Simulation summary

r²SCAN gives BaMg₂Ag₄Al (No. 166) a real part ε_1 of the complex permittivity for 633 nm light of -6.2 and an imaginary part of the dielectric function at 633 nm of 12.

r²SCAN+rVV10 gives Ca₂GaBiAs (No. 11) a real part ε_1 of the complex permittivity for 633 nm light of 7.9 and an imaginary part of the dielectric function at 633 nm of 12.

r²SCAN gives BiRhTe (No. 14) a real part ε_1 of the complex permittivity for 633 nm light of 11 and an imaginary part of the dielectric function at 633 nm of 26.

r²SCAN+rVV10 gives MgSn3Se4 (R-3m) a real part ε_1 of the complex permittivity for 633 nm light of 27 and an imaginary part of the dielectric function at 633 nm of 22.

r²SCAN gives Fe₆CoRu (No. 166) a real part ε_1 of the complex permittivity for 633 nm light of -4.9 and an imaginary part of the dielectric function at 633 nm of 24.

r²SCAN gives In6Ga3Sn (R32) a real part ε_1 of the complex permittivity for 633 nm light of -37 and an imaginary part of the dielectric function at 633 nm of 25.

r²SCAN gives Pd₂CuBi (No. 225) a real part ε_1 of the complex permittivity for 633 nm light of 2.7 and an imaginary part of the dielectric function at 633 nm of 10.

r²SCAN predicts that Ca₂NiRh₃Sn₄ (No. 115) has a real part ε_1 of the complex permittivity for 633 nm light of -6.7 and an imaginary part of the dielectric function at 633 nm of 11.